According to DFT-PBEsol, InHg2LiS4 (Pmn21, orthorhombic) has a calculated band gap Eg of 0.88 eV. According to DFT-PBEsol, a neutral C-on-N antisite in TiCrCN (P-1, triclinic) (32-atom simulation cell) (remark: doubtful: the cells may be in different spin or electronic states, so their differences needn't come from the stated change) has an average DOS within approximately ±0.4 eV of the Fermi level of 0.460 states/eV per atom, a net spin magnetisation per cell of 0.069 μB and a largest local magnetic moment (spin contribution) of 1.659 μB.